{"formula": "ZnF2(110) with one added ZnF2 unit", "case": "reaction ZnBr2* → ZnBr2(g) at the added Zn atom (originally bonded to 5 F), 1.65 nm² cell", "xc": "HSE06-D3(BJ)//r2SCAN+rVV10", "remark": "not checked against measurements", "desorption energy of the etch product [eV]": 1.65}
{"formula": "clean (001) surface of germanium with 2×1 periodicity", "case": "neutral S atom on Ge's site, A = 1.28 nm² per surface cell", "xc": "RPBE//r2SCAN+rVV10", "remark": "r2SCAN+rVV10 missed its lab check; its electronic state is in doubt; may include the trapping of the dopant's carrier", "segregation energy from the ninth atomic layer to the fourth atomic layer (between the dimer rows) (negative if favourable) [eV]": -0.28}
{"formula": "bare Au(111) slab", "case": "surface Au atom (bonded to 9 Au, and to Cl of the adsorbate; level with the adsorbate-free surface's top heavy atom; one of 3 alike) beside the adsorbed product of the step TiCl4 → TiCl3* + Cl*, coverage 0.86 × 10¹⁴ cm⁻²", "xc": "PBEsol ΔSCF on r2SCAN+rVV10 geometries", "remark": "its lab check passed, but had no case like this; the real surface's full reconstruction is left out; the product may have lower forms", "core-level Au 4f7/2 binding energy (from the Fermi level, calibrated to one measured line) [eV]": 83.55, "core-level Au 4f7/2 binding-energy shift (relative to the substrate's own line) [eV]": -0.39}
{"formula": "BN", "sg": "F-43m", "case": "Ni on B's site, charge +1, spin 1, about Cs symmetry, nucleus: N with 3 B at 1.55 to 1.56 Å and 1 Ni at 1.77 Å, 1.77 Å from the atom with the most spin", "xc": "PBEsol on HSE06 geometries", "isotropic ¹⁴N hyperfine coupling a [MHz]": 1.14, "axial ¹⁴N hyperfine coupling b (A∥ = a + 2b) [MHz]": -0.95, "quadrupole coupling eQVzz/h of ¹⁴N [MHz]": 2.32, "net spin on the atom (in its Voronoi cell) [electrons]": 0.043}
{"formula": "tetragonal (P4mm) PbZr0.5Ti0.5O3(001) sandwiched between short-circuited Au(001) electrodes", "case": "17 cation planes thick, ending in PbO, ordered alloy, fcc Au strained to fit the film, abrupt single-domain model", "xc": "r2SCAN+rVV10", "remark": "not checked against measurements", "out-of-plane polarization in the film's middle as a share of the bulk's [%]": 89}
{"formula": "quartz-type GeO2", "case": "Rh_Ge", "xc": "r2SCAN with HSE06 band edges", "remark": "less sure for a partly filled d or f shell; a charge may not be stable; an unsure finite-size correction; the carriers may be the host's own; the host's gap may be too narrow", "transition level above valence band (+3/+2) [eV]": 0.02, "transition level below conduction band (+3/+2) [eV]": 5.46}
{"formula": "β-Si3N4(0001) with 6.0 NH2/nm² and 6.0 NH/nm²", "case": "band of the symmetric N-H stretch of weakly hydrogen-bonded NH2 bonded to Si (2 modes per cell) at the reacting site after the step Ru(dmbd)(CO)3 → Ru(dmbd)(CO)2* + CO (dmbd = 2,3-dimethylbutadiene), in-plane cell area of 1.5 nm²", "xc": "r2SCAN+rVV10", "remark": "such values missed their lab check in r2SCAN+rVV10; the product may have lower forms; rough for a hydrogen-bonded group", "anharmonic wavenumber (Morse estimate) [cm-1]": 3357}
{"formula": "Re", "sg": "P6_3/mmc, no. 194", "case": "pure shear stress on the (0001) plane in the [1-100] direction", "xc": "DFT (PBEsol)", "remark": "in r2SCAN the structure is unstable, or nearly so, even before it's strained", "true shear stress (at 1.4% shear strain) [GPa]": 2.46, "true shear stress (at 3.5% shear strain) [GPa]": 6.07, "true shear stress (at 5.2% shear strain) [GPa]": 8.93, "true shear stress (at 6.1% shear strain) [GPa]": 10.2, "true shear stress (at 7% shear strain) [GPa]": 11.0, "true shear stress (at 8.3% shear strain) [GPa]": 11.7}
{"formula": "rhombohedral BaTiO3", "case": "Na_Ti", "xc": "DD-RSH-CAM", "transition level above valence band (-1/-3) [eV]": 1.76, "transition level below conduction band (-1/-3) [eV]": 3.43}
{"formula": "diffusion of the Si self-interstitial along the coincidence interface of B20 CoSi(001) with bcc Ta(110)", "case": "6:15 lattice match, 1° rotation, strains of 2.7% and -3.2% in Ta", "xc": "RPBE", "remark": "the same calculation in r2SCAN missed its lab check; an idealized interface; not relaxed in its magnetic state; the defect's lowest form includes an antisite, and might come apart; the interface was relaxed in a higher electronic state", "segregation energy from the same defect in bulk CoSi (negative if bound) [eV]": -4.21}
{"formula": "anatase-type TiO2 with a clean exposed (101) plane", "case": "ordered monolayer of the thiol C6H5F9S (R-SH → RS* + H*, R = 1H,1H,2H,2H-perfluorohexyl, H* on a surface anion), coverage 2.58 molecules nm⁻², 1 per surface cell", "xc": "r2SCAN+rVV10 on rev-vdW-DF2 geometries", "remark": "this kind of calculation missed its lab check; such changes were mostly too negative; protons moved, so the layer isn't quite the equation's product", "change in work function on coating (the step in the vacuum level, with no band bending) [eV]": -0.60}
{"formula": "ScF3(100) at its fivefold site", "case": "ligand transfer F* + GeCl4 → Cl* + GeFCl3, which hands Cl to a top Sc atom (originally bonded to 5 F), surface area of 1.62 nm² per cell", "xc": "ωB97M-V//r2SCAN+rVV10", "remark": "not checked against measurements", "adsorption energy before reaction (negative if bound) [eV]": -0.84, "reaction energy (from the separated reactants to the separated products) [eV]": 0.08, "reaction energy (from the separated reactants to the adsorbed products, before desorption) [eV]": -0.52, "desorption energy of the gaseous product [eV]": 0.60}